Simulation summary

LAK on r2SCAN geometries run on a-InGaZnO4, O atom (bonded to 4 Zn; 2.90 Å from the defect) at an O vacancy holding two H (charge 0; as two H on metals; the missing O was bonded to 3 In and 1 Zn; nearest metals In at 2.1 Å, In at 2.3 Å, Zn at 2.3 Å, In at 2.4 Å and Zn at 2.9 Å) (remark: such values missed their lab check; a learned potential made the glass; includes a lasting rearrangement of the glass) finished: oxygen-17 quadrupolar coupling C_Q = 2.68 MHz